Crystal; Space group; System; Functional; Average DOS within approximately ±0.2 eV of the Fermi level [states/eV per atom]
6R-TaS2; R3m; started as R3m (form 2); r2SCAN+rVV10; 0.518